Calculations on a surface Si atom (bonded to F and 3 Si, and to N of the adsorbate; 1.2 Å below the adsorbate-free surface's top heavy atom) beside intact adsorbed HfCp(NMe2)3 on Si(100)-(2×1):F with F–Si–Si–F dimers (areal coverage of 0.85 per square nanometer) with HSE06 ΔSCF on r²SCAN+rVV10 geometries (remark: its lab check passed, but had no case like this; partly dissociated, with a bond stretched by over 18%; at best metastable, as a reacted form is lower) yield a core-level Si 2p3/2 binding energy (from the vacuum level of the adsorbate-free surface, calibrated to one measured line) of 106.96 eV and a core-level Si 2p3/2 binding-energy shift (relative to the substrate's own line) of 1.24 eV.